* aqueous HF2⁻-induced Ge–Ge bond cleavage in Ge(OGeH3)2(GeH3)–GeH3, a cluster model for germanium beneath its native oxide, 3 extra explicit H2O, [etchant] = 1 M, direct route, no adduct: B3LYP-D4/C-PCM (remark: this method missed its lab check; ωB97M-V's barriers for Ge and SiGe are far above those from measured etch rates) Gibbs energy rise at 25 °C (between the two points that set ωB97M-V's barrier) 140.2 kJ/mol
* α-quartz SiO2 [P3221], S on O's site: DD-RSH-CAM (remark: the carriers may be the host's own; a charge may not be stable; the host's gap may be too wide) transition level above valence band (+3/+2) 1.66 eV, transition level below conduction band (+3/+2) 9.30 eV, transition level above valence band (+2/+1) 2.66 eV
* titanium-doped Hf0.5Zr0.5O2 in the polar Pca2_1 phase, Ti on 12.5% of cation sites, (111) epitaxial film, biaxial strain of -2%, alloy modelled by one Hf14Zr14Ti4O64 SQS, spatially uniform switching where the spacer layers turn polar and the polar layers turn into spacers: DFT-LDA (remark: the same calculation in r2SCAN+rVV10 missed its lab check; real films switch at far lower fields) intrinsic coercive field from the path's steepest slope (forward) 12.0 MV/cm, intrinsic coercive field from the path's steepest slope (backward) 9.6 MV/cm
* argutite (GeO2), N(O) center, net spin moment: 0 μB for charge +3, 1 μB for charge +2: DD-r2SCAN (remark: it has rearranged away from the named sites; one charge is never the lowest (negative U); the same atoms are lower as another defect) mass-weighted displacement ΔQ between the charge states (+3/+2) 5.25 amu^½ Å, largest displacement of an atom between the charge states (+3/+2) 0.67 Å
* clean InP(110), Mo atom (bonded to 2 O and 2 Cl, and to P of the surface) of intact adsorbed MoO2Cl2, at a coverage of 0.68/nm²: HSE06 ΔSCF on r2SCAN+rVV10 geometries (remark: its lab check passed, but had no case like this; its calibration, in a metal, may not carry over; less sure, as electrons probably drifted into a level that the hole pulls down; functionals disagree widely; less sure for a transition metal in a compound) core-level Mo 3d5/2 binding energy (from the vacuum level of the adsorbate-free surface, calibrated to one measured line) 237.03 eV
* amorphous In-Zn oxide (In:Zn = 1:2), In atom (bonded to 6 O; to 5 O without the defect; 2.66 Å from the defect) at interstitial H (charge +1; as a hydroxyl; nearest metals Zn at 2.3 Å, Zn at 2.5 Å, In at 2.7 Å, In at 2.7 Å and In at 2.7 Å): HSE06 on r2SCAN geometries (remark: such values missed their lab check, which had only other elements; a learned potential made the glass) quadrupole coupling C_Q of ¹¹⁵In 298 MHz
* cubic Y2O3, v(O)-Ca(Y) pair, most stable geometry for each charge state: r2SCAN meta-GGA (remark: not checked against measurements) relaxation volume (charge +1, Fermi level at the valence band top) 3.4 Å³, relaxation volume (charge +1, Fermi level at the conduction band bottom) 7.8 Å³, slope of the formation energy with tensile biaxial strain in the (001) plane (charge +1, Fermi level at the valence band top, minimum over orientations) -47 meV/%, slope of the formation energy with tensile biaxial strain in the (001) plane (charge +1, Fermi level at the valence band top, maximum over orientations) -16 meV/%, slope of the formation energy with tensile strain under uniaxial stress along [110] (charge +1, Fermi level at the valence band top, minimum over orientations) -29 meV/%, slope of the formation energy with tensile strain under uniaxial stress along [110] (charge +1, Fermi level at the valence band top, maximum over orientations) 3 meV/%
* sinoite (Si2N2O), Al(Si)-Al(Si) pair, charge 0, C1 symmetry, local vibrational mode: the 2nd highest of 2, mainly a stretch of N-Al, in a phonon gap: r2SCAN meta-GGA (remark: may lie within the host's longitudinal optical band) share of the mode's kinetic energy (on an N 1.86 Å from the defect's Al) 0.68, share of the mode's kinetic energy (on the defect's Al) 0.11, share of the mode's kinetic energy (on a nearby Al) 0.10
* amorphous In-Ga oxide (In:Ga = 1:5), O atom (neighbours Ga at 1.90 Å (which has 4 O), Ga at 1.93 Å (4 O), Ga at 1.98 Å (4 O); 3.88 Å from the defect) at an O vacancy (charge +2; the missing O was bonded to 3 Ga; nearest metals Ga at 2.0 Å, Ga at 2.1 Å, Ga at 2.5 Å, In at 3.0 Å and Ga at 3.3 Å), 1 eV broadening, energy scale calibrated to ZnO's measured peak: r2SCAN with a full core hole (remark: not checked against measurements; a learned potential made the glass) peak cross-section of the O K-edge absorption (1st of 3 peaks) 1.55 Mb, peak cross-section of the O K-edge absorption (2nd of 3 peaks) 0.89 Mb, peak cross-section of the O K-edge absorption (3rd of 3 peaks) 0.99 Mb
* the aqueous cleavage of the Si-N bond of Si(CH3)2(NH2)-NHSiH3 (a cluster model of SiCN) by HF with H3PO4, 3 further explicit waters, etchant at 1 mol/L, its parts already together, associative path: LC-ωPBE-D3(BJ)/SMD//B3LYP-D4 (remark: this method missed its lab check; in ωB97M-V/SMD it lies below a neighboring minimum, so is no barrier from that side) Gibbs energy of the second transition state relative to the separated reactants (H transfer, 25 °C) -27.0 kJ/mol
* 4H-SiC [P63mc], Ti on Si's site next to interstitial N, 4H polytype, charge +2, spin 1/2, on the quasi-cubic site of Si, about Cs symmetry, nucleus: C with 4 Si at 1.84 to 1.89 Å, 3.76 Å from the atom with the most spin, mean of 2 alike: HSE06 hybrid DFT principal ¹³C hyperfine value (smallest in size) 7.17 MHz, principal ¹³C hyperfine value (middle in size) 7.21 MHz, principal ¹³C hyperfine value (largest in size) 14.2 MHz, core-polarization part of the isotropic ¹³C hyperfine coupling -2.10 MHz
* an O vacancy with added 2 F near the interface of monoclinic HfO2(001) on amorphous SiO2, 5.9 Å into the monoclinic HfO2 from interface 1: r2SCAN meta-GGA (remark: one site in one model; its depth differs with its charge; not checked against measurements) binding energy (positive if bound) relative to 2 separate atoms of interstitial F 3.4 Å into the monoclinic HfO2 (Fermi level at the VBM of monoclinic HfO2) 5.62 eV, binding energy (positive if bound) relative to 2 separate atoms of interstitial F 3.4 Å into the monoclinic HfO2 (Fermi level at mid-gap of monoclinic HfO2) 4.95 eV, binding energy (positive if bound) relative to 2 separate atoms of interstitial F 3.4 Å into the monoclinic HfO2 (Fermi level at the CBM of monoclinic HfO2) 1.90 eV
* gaseous SbH2(OSiMe3), name: dihydrido(trimethylsiloxo)antimony: G0W0@ωB97X-D3(BJ)//ωB97X-D3(BJ) (remark: not checked against measurements) binding energy of occupied level 14 (counted from the highest, with levels of like energy grouped) 22.0 eV, binding energy of occupied level 15 (counted from the highest, with levels of like energy grouped) 22.8 eV, binding energy of occupied level 16 (counted from the highest, with levels of like energy grouped) 29.4 eV
* theta-Al2O3 [C2/m], Fe migration by the vacancy mechanism, path: the lowest for long-range travel along one line, on Al's site, paired with a vacancy of Al, charge -3: r2SCAN meta-GGA (remark: a rival form or path lies close; the supercell may bias an open shell's anisotropy; not checked against measurements) lowest principal value of the saddle's elastic dipole less the ground state's orientation average (positive if it expands the crystal) -12.6 eV, middle principal value of the saddle's elastic dipole less the ground state's orientation average (positive if it expands the crystal) 0.0 eV, highest principal value of the saddle's elastic dipole less the ground state's orientation average (positive if it expands the crystal) 2.6 eV
* amorphous InGaO_x (In/Ga = 2/1), O atom (bonded to 3 In; 3.24 Å from the defect) at an O vacancy holding two H (charge 0; as two H on metals; the missing O was bonded to 1 In and 2 Ga; nearest metals Ga at 2.0 Å, Ga at 2.1 Å, In at 2.4 Å, In at 2.9 Å and Ga at 3.6 Å): LAK on r2SCAN geometries (remark: such values missed their lab check; a learned potential made the glass) quadrupole coupling C_Q of ¹⁷O 3.72 MHz
* amorphous oxide with a metal composition of In:Ga:Zn = 5:1:6, H atom (of a hydroxyl; nearest O at 0.991 and 1.80 Å; its O has Zn at 1.96 Å (which has 4 O), Ga at 2.15 Å (5 O), In at 2.31 Å (5 O)) at interstitial H (charge -1; as a hydroxyl; nearest metals Ga at 2.4 Å, In at 2.5 Å, Ga at 2.5 Å, Zn at 2.6 Å and Zn at 2.6 Å): LAK on r2SCAN geometries (remark: such values missed their lab check, which had only other elements; a learned potential made the glass; it may ionize in a larger cell; metals trap two of the electrons, and in HSE06 such forms are almost never as stable as charge +1; includes a lasting rearrangement of the glass) quadrupole coupling C_Q of ²H 0.216 MHz, field-gradient asymmetry η 0.04
* clean In0.5Ga0.5As(110), surface Ga atom (bonded to 3 As, and to O of the adsorbate; 2.6 Å below the adsorbate-free surface's top heavy atom) beside intact adsorbed O2, at a coverage of 0.69/nm²: PBEsol ΔSCF on r2SCAN+rVV10 geometries (remark: its lab check passed, but had no case like this; the alloy is an ordered stand-in; a bond of the surface opens) core-level Ga 2p3/2 binding-energy shift (relative to the substrate's own line) 0.09 eV
* gas-phase dissociative electron attachment e⁻ + Co(acac)(C4H6) → Co(acac)⁻ + 1,3-C4H6, acac: acetylacetonato, ligand: butadiene: r2SCAN-D4//ωB97X-D3(BJ) (remark: not checked against measurements) thermochemical threshold energy at 0 K 1.83 eV
* amorphous InGaO_x (In/Ga = 1/2), O atom (bonded to 1 In and 2 Ga; 3.40 Å from the defect) at an O vacancy with one H 3.6 Å away (charge -1; as H on metal; the missing O was bonded to 1 In and 2 Ga; the metals nearest to the vacant site are In at 1.5 Å, Ga at 1.7 Å, In at 2.5 Å, Ga at 3.0 Å and Ga at 3.3 Å): r2SCAN meta-GGA (remark: not checked against measurements; a learned potential made the glass; metals trap two of the electrons, and in HSE06 such forms are almost never as stable as charge +1; without the cell's charged background, about 0.2 eV higher per unit of positive charge; with the core hole its sign may differ) initial-state O 1s binding-energy shift (relative to its element's mean in the defect-free film) 0.20 eV, initial-state O 1s binding-energy shift (relative to the same atom without the defect) -0.38 eV
* clean C54-TiSi2(001) slab, surface Si atom (bonded to 2 Si and 3 Ti, and to O of the adsorbate; 0.1 Å below the adsorbate-free surface's top heavy atom) beside reacted W(CO)6 (split into C6O5W (on Si and Ti) and O (on Si and Ti)), at a coverage of 0.64/nm²: PBEsol ΔSCF on r2SCAN+rVV10 geometries (remark: its lab check passed, but had no case like this; the thin slab distorts; the surface is metastable, as it has a lower form; other products may be lower) core-level Si 2p3/2 binding energy (from the Fermi level, calibrated to one measured line) 99.96 eV, core-level Si 2p3/2 binding-energy shift (relative to the substrate's own line) 0.80 eV
* cleavage of the ZnCl–OAc bond in gas-phase ZnCl(OAc): CCSD(T)//ωB97X-D3(BJ) (remark: not checked against measurements) bond dissociation energy at 0 K 4.65 eV
* dangling bond on an In atom bonded to two P and one O, close to the interface of In-terminated InP(001) with Al2O3, 0.4 Å into the InP from interface 2, the lower cation-terminated (001) face of InP against Al2O3, total charge 0, reaction: In-H → H in one of that atom's back bonds: HSE06 + transition-state theory with a kT/h prefactor (remark: one path at one site in one model; the bonds that change differ from those named; not checked against measurements) log10 of the zero-point-corrected forward rate per second (at 125 °C) -1.8, log10 of the zero-point-corrected forward rate per second (at 400 °C) 4.4
* splitting of Si(CH3)(OH)2–OSiH3 (a cluster mimicking low-k organosilica) at the Si–O bond by OH⁻ under aqueous conditions, no extra explicit H2O, [etchant] = 1 M, associative mechanism: DLPNO-CCSD(T)/CBS//B3LYP-D4 plus ωB97M-V/SMD solvation (remark: this method missed its lab check; with so few waters the barrier may be far off) Gibbs energy barrier at 25 °C (largest rise from the reactants or any minimum reached first) 60.1 kJ/mol, log10 of the Eyring rate per bond in s⁻¹ (25 °C, 1 mol/L of etchant) 2.3
* monoclinic HfO2 [P21/c], Sr on Hf's site next to Ta on Hf's site, in its lowest form at each charge: HSE06 hybrid DFT (remark: its two charges lie on unlike sites or axes; not checked against measurements) transition level above valence band (0/-1) 0.93 eV, pressure coefficient of the transition level's height above the valence band (0/-1) -2 meV/GPa, pressure coefficient of the transition level's depth below the conduction band (0/-1) 3 meV/GPa
* loss of one H atom from adsorbed CH3CH2I to the Ru(0001) surface, leaving CH3CHI* and H*, at a PF3 precoverage of 2.9 per nm², lateral cell area: 1.02 nm²: optB88-vdW//rev-vdW-DF2 (remark: not checked against measurements; an adsorbed state may be short-lived) reaction energy (each species adsorbed separately) 1.62 eV
* rutile-phase TiO2 in which, per 16 formula units, V occupies 4 of the Ti sites and 1 Ti site is left empty, energetically most favorable arrangement found, stress-free (C2), referred to the ideal rutile cell with a ≤ b: r2SCAN+rVV10 (remark: not checked against measurements) lattice constant a 4.569 Å, lattice constant b 4.569 Å, lattice constant c 2.934 Å, volume per formula unit 30.62 Å³, largest deviation of a cell angle from 90° 0.2 degrees
* the gas-phase dissociative ionization e⁻ + AlCl2(iPr-amd) → AlCl(iPr-amd) + Cl⁺ + 2 e⁻, iPr-amd: N,N'-diisopropylacetamidinato: ωB97M-V//ωB97X-D3(BJ) (remark: not checked against measurements) thermochemical threshold energy at 0 K 18.49 eV
* reaction MoO2(acac)2* → MoO(acac)2* + O* on Mo(321) precovered with 5.4 Si per nm², 1.67 nm² cell, acac: acetylacetonate: optB88-vdW//rev-vdW-DF2 (remark: the same calculation in rev-vdW-DF2 missed its lab check on clean surfaces' barriers; the clean surface was searched harder than the layer; it binds differently on the clean surface) energy of the transition state less that on the clean surface, both relative to the gas 2.38 eV
* a regular Si-Si bond near the interface of SiO2 on Si(001) (model 2), 1.9 Å into the Si from interface 1, total charge 0, reaction: Si-Si + NH3 → Si-NH2 + H-Si: r2SCAN + transition-state theory with a kT/h prefactor (remark: one path at one site in one model; an end point may not be fully relaxed; more than one step, with one saddle converged; not checked against measurements) log10 of the zero-point-corrected reverse rate per second (at 125 °C) -11.3, log10 of the zero-point-corrected reverse rate per second (at 400 °C) -1.2
* reaction Ni(PF3)* → Ni* + PF3* on Ni-terminated δ-Ni2Si(100) (axes b < a < c) precovered with 15.3 Si per nm², lateral cell area: 1.05 nm²: harmonic transition-state theory on RPBE//rev-vdW-DF2 log10 of the forward rate constant in s⁻¹ (200 °C) 1.7, log10 of the forward rate constant in s⁻¹ (300 °C) 3.8, log10 of the forward rate constant in s⁻¹ (400 °C) 5.3, log10 of the backward rate constant in s⁻¹ (300 °C, per site at unit coverages) 9.7
* P interstitial in a-Ni50Ta50, inserted into the largest voids, then relaxed, average over sites: r2SCAN meta-GGA (remark: a learned potential made the glass) Bader charge of P (at the easiest hop's saddle) -1.10 e, Bader volume of P (at the easiest hop's saddle) 15.3 Å³, magnetic moment of P (at the easiest hop's saddle) 0 μB, distance from P to its nearest atom (at the easiest hop's saddle) 2.12 Å
* amorphous oxide with a metal composition of In:Ga:Zn = 2:1:3, Ga atom (neighbours O at 1.81, 1.88, 2.14 and 2.14 Å; H at 1.65 Å; nearest metal Zn at 2.94 Å; 1.65 Å from the defect) at an O vacancy holding one H (charge +1; as H on metal; the missing O was bonded to 2 In, 1 Ga and 1 Zn; nearest metals Ga at 1.7 Å, In at 2.2 Å, In at 2.5 Å, Zn at 2.5 Å and Ga at 3.2 Å): HSE06 ΔSCF on r2SCAN geometries (remark: not checked against measurements; a learned potential made the glass; without the cell's charged background, about 0.2 eV higher per unit of positive charge) core-level Ga 2p binding-energy shift (relative to its element's mean in the defect-free film) 0.20 eV